First-principles data

DD-PBE0 on HSE06 geometries gives S_C–Mg_C in cubic diamond (C) (charge -1, spin 1/2, about Cs symmetry, nucleus: Mg with 9 C at 1.80 to 2.34 Å and 1 S at 2.12 Å, part of the defect, 2.12 Å from the atom with the most spin) (remark: this charge is never the stable one; probably depends on the cell's size) a ²⁵Mg quadrupolar coupling constant CQ of 32.6 MHz and a local spin population from Voronoi analysis of 0.002 electrons.
r2SCAN+rVV10 gives the reaction Sr-O + NH3 → Sr-NH2 + H-O of one molecule with one Sr-O bond in glassy SrTiO3 (at one 2.41 Å Sr–O bond chosen for a low-energy transition state, attacked Sr bonded to 7 O, leaving O bonded to 2 Ti and 1 Sr at 106° and 159° to that bond, in the product) (remark: a learned potential made the glass; other bonds change too; the attacked bond doesn't fully break) a Sr–O distance for the scissile bond (attacked to departing atom) of 2.51 Å, a Sr···N separation of the attacked centre and the guest molecule's N of 2.89 Å, a distance d(N–H) between the molecule's N and the H being transferred of 2.39 Å and an O(leaving)–H(transferred) distance of 1.01 Å.
r²SCAN gives brittle cleavage parallel to the (0001) crystallographic plane of TiB2 (P6/mmm) (in the AlB2 structure) (remark: this method missed its lab check; r2SCAN probably overstates the clean faces' magnetism; leaves out plastic flow and lattice trapping) a K_Ic (Griffith) of 2.10 MPa m^0.5.
r²SCAN predicts that Cu_i–La_Hf in monoclinic HfO2 (P21/c) (spin state with total moment 0 μB for defect charge 0 and 1 μB for defect charge -1, metastable form of the defect at charge 0) (remark: one charge is never the lowest (negative U); such energies were too low in their lab check) has a vertical electron photoionization energy of the defect in charge state -1 of 1.46 eV.
r²SCAN gives an O atom (bonded to 1 In and 2 Ga; 3.41 Å from the defect) at an O vacancy (charge +2; the missing O was bonded to 2 In and 1 Ga; nearest metals In at 2.3 Å, Ga at 2.7 Å, In at 2.8 Å, Ga at 3.1 Å and Ga at 3.3 Å) in a-InGaZnO (In:Ga:Zn = 1:4:1) (remark: not checked against measurements; a learned potential made the glass; without the cell's charged background, about 0.2 eV higher per unit of positive charge; with the core hole its sign may differ) an initial-state O 1s core-level binding energy shift relative to the O average in the defect-free film of -0.38 eV and an initial-state chemical shift of the O 1s XPS binding energy from the same atom's defect-free value of -0.07 eV.
transition-state theory on r2SCAN+rVV10 predicts that the reaction W(CO)6 → W(CO)5* + CO* (dissociative adsorption) on adsorbate-free Au(111) (periodic surface cell, 1.16 nm²) (remark: this method missed its lab check on barriers; a barrierless path may exist) has a base-10 logarithm of the per-site rate (s⁻¹, per free site) of barrier crossing from the gas at 1 Torr and 100 °C of -2.1, a base-10 logarithm of the per-site rate (s⁻¹, per free site) of barrier crossing from the gas at 1 Torr and 200 °C of -1.6, a base-10 logarithm of the per-site rate (s⁻¹, per free site) of barrier crossing from the gas at 1 Torr and 300 °C of -1.2, a base-10 logarithm of the per-site rate (s⁻¹, per free site) of barrier crossing from the gas at 1 Torr and 400 °C of -1.0, a log10 of the rate constant in s⁻¹ from the adsorbed state at 100 °C of 3.6 and a log10 of the rate constant in s⁻¹ from the adsorbed state at 200 °C of 5.3.
r2SCAN ΔSCF on r2SCAN+rVV10 geometries predicts that a surface Ta atom (bonded to 5 N, and to Se of the adsorbate; 0.6 Å below the adsorbate-free surface's top heavy atom) beside reacted H2Se (split into HSe (on Ta) and H (on N)) on bare cubic TaN(100), distorted (coverage 0.65 per nm²) (remark: its lab check passed, but had no case like this; the thin slab distorts; the surface is metastable, as it has a lower form; the slab is probably too thin, so it may be 0.4 eV off; other products may be lower) has a Ta 4f7/2 relative binding energy (substrate line set to zero) of -0.22 eV, a Ta 4f7/2 XPS shift due to initial-state effects, measured from the substrate's own peak of -0.24 eV and a final-state term of ΔEB(Ta 4f7/2) relative to the substrate peak of 0.02 eV.
DD-RSH-CAM gives the P_Ge defect in Ge4SeS3 (P-1) (ordered alloy, 2i site coordinated by 2 S and 1 Se, mean distance 2.47 Å) a nearest-neighbor P-S distance (charge state +1) of 2.14 Å, a P displacement from the ideal lattice site, charge state +1 of 0.35 Å, a nearest-neighbor P-S distance (charge state -1) of 2.15 Å and a P displacement from the ideal lattice site, charge state -1 of 0.84 Å.
r2SCAN+rVV10 gives TMSCl adsorbed on the clean Ru(10-10) surface (coverage 1.09 per nm², reacted: split into SiC2H6 (on Ru), CH3 (on Ru) and Cl (on Ru), 1 Si-C and 1 Si-Cl bonds opened) (remark: this method missed its lab check; other products may be lower) a reaction energy for chemisorption from the gas, with reaction at the surface (negative = exothermic) of -3.05 eV.
harmonic transition-state theory on rev-vdW-DF2 gives SiHOC(CH3)(CHC(CH3)(O))* → SiOC(CH3)(CHC(CH3)(O))* + H* on Pt(111) (remark: this method missed its lab check on barriers) a decadic logarithm of the forward rate coefficient in s⁻¹ at 200 °C of 9.2, a decadic logarithm of the forward rate coefficient in s⁻¹ at 300 °C of 9.9, a decadic logarithm of the forward rate coefficient in s⁻¹ at 400 °C of 10.4 and a lg(k_rev/s⁻¹) at 300 °C, site-normalised, unit coverages of 9.2.
harmonic transition-state theory on RPBE//rev-vdW-DF2 predicts that TaI5* → TaI4* + I* on Si-terminated TaSi2(10-12) with 6.5 I nm⁻² preadsorbed (cell cross-section 1.53 nm^2) (remark: the surface itself rearranges; an adsorbed state may be short-lived; it may split as it lands; the search may have missed a lower arrangement of the layer; the barrier may be too low, as DFT didn't follow the whole path; may be too fast, as any rise to the separated fragments isn't counted; the reactant is unbound in this method, so this means little) has a decadic logarithm of the forward rate coefficient in s⁻¹ at 200 °C of 1.7, a decadic logarithm of the forward rate coefficient in s⁻¹ at 300 °C of 3.7 and a decadic logarithm of the forward rate coefficient in s⁻¹ at 400 °C of 5.1.
r2SCAN on HSE06 geometries gives Ga_Al–Ga_Al in corundum (Al2O3) (charge -1, spin 1/2, about C1 symmetry, nucleus: O with 2 Al at 1.79 to 1.86 Å and 2 Ga at 1.99 to 2.00 Å, 2.0 Å from the atom with the most spin) (remark: this charge is never the stable one; in a test radical the isotropic part was over 25% off the all-electron value) a Fermi contact hyperfine coupling a_iso of ¹⁷O of -186 MHz and an axial component of the ¹⁷O hyperfine tensor, (A∥ − A_iso)/2 of -15.7 MHz.
RPBE predicts that N diffusion along the Σ9 (114)[1-10] symmetric tilt grain boundary in bcc Mo (remark: the same calculation in r2SCAN missed its lab check) has an Ea along [1-10], with any defect formation energy included of 1.16 eV, an Ea along [22-1], with any defect formation energy included of 2.60 eV, an activation energy in the easiest direction minus the bulk value of 0.48 eV and a difference between grain-boundary and bulk activation energies plus segregation energy (lowest-barrier direction) of -1.55 eV.
r²SCAN gives F_O in amorphous In-Ga-Zn-O (In:Ga:Zn = 4:1:1) (3-fold O site, pre-defect bonds to In of 2.07/2.10/2.23 Å) (remark: a learned potential made the glass; not checked against measurements; one site in one model; includes a lasting rearrangement of the glass) a Fermi level, counted upwards from the conduction band minimum, at which the ion takes two electrons and parts into a neutral O vacancy and a distant ion (charge +1) of 1.01 eV.
r²SCAN gives an In atom (bonded to 5 O and 1 H; to 5 O without the defect; 1.96 Å from the defect) at an O vacancy holding two H (charge +2; as one H on metal and a hydroxyl; the missing O was bonded to 3 In and 1 Ga; nearest metals Ga at 2.0 Å, In at 2.1 Å, In at 2.2 Å, In at 2.4 Å and In at 3.6 Å) in In-Ga-O in the amorphous phase (In:Ga at. ratio 3:1) (remark: such values missed their lab check, which had only other elements; a learned potential made the glass; the sign means little, as η is near 1) a quadrupole coupling constant C_Q of ¹¹⁵In of -245 MHz and an EFG tensor asymmetry of 0.95.
RPBE ΔSCF on r2SCAN+rVV10 geometries predicts that a Si atom (bonded to 2 H, and to 2 Si and Ti of the surface) of intact adsorbed SiH2 on clean C54 TiSi2(001) surface (0.64 nm⁻² coverage) (remark: not checked against measurements; the thin slab distorts; the surface is metastable, as it has a lower form) has a work-function-corrected Si 2p3/2 binding energy shift vs. Si with 2 bonded H neighbours in SiH2 vapour (Φ of the adsorbate-free surface added) of -4.88 eV.
HSE06 on r2SCAN geometries gives an O atom (bonded to 1 In and 2 Ga; 3.09 Å from the defect) at interstitial H (charge -1; as a hydroxyl; nearest metals Ga at 2.6 Å, Ga at 2.7 Å, Ga at 2.8 Å, Ga at 2.9 Å and Ga at 3.0 Å) in In-Ga-O in the amorphous phase (In:Ga at. ratio 1:5) (remark: such values missed their lab check; a learned potential made the glass; metals trap two of the electrons, and in HSE06 such forms are almost never as stable as charge +1; includes a lasting rearrangement of the glass) a ¹⁷O QCC (C_Q) of 5.85 MHz.
r2SCAN+rVV10 gives the reaction La-O-H* + Zr(NMe2)4 → La-O-Zr(NMe2)3* + HNMe2 (next cycle's ligand exchange; following O-H* + LaCp3 → O-La(C5H5)2* + CpH and then O-La(C5H5)2* + H2O → O-La(C5H5)(OH)* + CpH and then O-La(C5H5)(OH)* + H2O → O-La(OH)2* + CpH; the grafted La is bonded to two O and two OH of the surface) on α-cristobalite SiO2(101) with a single-silanol surface concentration of 4.9 × 10¹⁴ cm⁻² (slab area 1.63 nm² per cell) (remark: the starting surface has a lower form) a new Zr-O bond length in the product of 1.89 Å.
rev-vdW-DF2 predicts that AlCl4 adsorbate on Al/Cu-terminated η2-CuAl(001) slab (axes b < c < a) (remark: some starts fell apart, so it may be short-lived) has a closest Al(ads)–Cu(surf) contact of 2.31 Å, a shortest Al(adsorbate)–Al(surface) bond length of 3.06 Å, a closest Cl(ads)–Al(surf) contact of 2.38 Å and a maximum Al–Cl bond distance in the adsorbate of 2.41 Å.
RPBE gives tungsten diffusion along the CSL heterointerface of Mo(110) and Ta-terminated TaN(0001) in the WC structure (15:14 supercell match, relative rotation 0.4°, with the strain (1.4% and -0.7%) applied to TaN) (remark: the same calculation in r2SCAN missed its lab check; an idealized interface) an Em of the substitutional W–Mo vacancy pair along [-111] of 1.66 eV and an Em of the substitutional W–Mo vacancy pair along [1-12] of 1.36 eV.
ωB97X-D3(BJ) predicts that the product complex of the gas-phase protolysis Ru(C2H5)Cp(CO)2 + CH3SH → Ru(C2H5)(CH3S)(CO)2 + CpH (singlet) has a Ru–C distance (bond broken in the reaction) of 2.38 Å, a Ru-C MBO (bond broken on reaction) of 0.78, a H–S distance (bond broken in the reaction) of 2.94 Å, a H-S MBO (bond broken on reaction) of 0.00, a Ru-S bond distance (bond that forms during the reaction) of 2.39 Å and a Ru-S MBO (bond formed on reaction) of 0.94.
ωB97M-V//ωB97X-D3(BJ) predicts that the gas-phase dissociative electron attachment e⁻ + Mn(EtCp)(OH) → Mn(OH)⁻ + EtCp (remark: not checked against measurements) has a thermodynamic threshold energy at 0 K of 2.17 eV.
harmonic transition-state theory on r2SCAN+rVV10//rev-vdW-DF2 gives the reaction SiH4* + Cl* → SiH3* + HCl* on Si-terminated IrSi(011) (axes b < a < c) precovered with 8.9 Cl per nm² (cell cross-section 1.57 nm^2) (remark: the same calculation in rev-vdW-DF2 missed its lab check on clean surfaces' barriers; DFT didn't follow the whole path; may be too fast, as any rise to the separated fragments isn't counted) a lg(k_rev/s⁻¹) at 300 °C, site-normalised, unit coverages of -2.4.
ωB97X-D3(BJ) predicts that the gas-phase reaction between RhCl(CO)2 and GeH2 yielding the insertion product Rh(GeH2Cl)(CO)2 (remark: the bond is only partly broken in the product) has a Rh Hirshfeld charge (product) of 0.07 e and a Ge Hirshfeld charge (product) of 0.20 e.